monoclinic ZrO₂, N–Ti complex (N_O–Ti_Zr), q = +3, 3-coordinate O site, point group C1
functional: PBEsol at r2SCAN's lattice
interatomic distance d_N–O from the defect N, averaged over 2 adjacent O atoms: 1.435 Å

rutile SnO₂, In–N complex (In_Sn–N_O), C1 geometry, q = +3
functional: PBEsol at r2SCAN's lattice
interatomic distance d_N–O from the defect N, averaged over 2 adjacent O atoms: 1.353 Å

ordered Hf₀.₅Zr₀.₅O₂ in #7, Mg–N complex (Mg_Hf–N_O), polar orthorhombic phase, alternating Hf and Zr (001) planes, +2 charge state, 3-fold coordinated O site, C1 symmetry
functional: DFT (r2SCAN)
interatomic distance d_N–O from the defect N, averaged over 2 adjacent O atoms: 1.358 Å
net μ_spin: 1 Bohr magnetons

A-type La₂O₃, N–Sr complex (N_O–Sr_La), q = +3 e, O site (CN = 4), C1 symmetry, approximately Cs
functional: HSE06 at r2SCAN's lattice
interatomic distance d_N–O from the defect N, averaged over 2 adjacent O atoms: 1.346 Å

rhombohedral perovskite LaAlO₃, N–vacancy complex (N_O–V_Al), C1 geometry, q = +1
functional: DFT (r2SCAN)
interatomic distance d_N–O from the defect N, averaged over 2 adjacent O atoms: 1.361 Å
net μ_spin: 1 Bohr magnetons